DFT results

According to PBE, neutral Ge(Si) (site 2 of 5) in Si5GeN8 (Pm) (42-atom cell, from the pure elements) has a formation energy of 2.6 eV.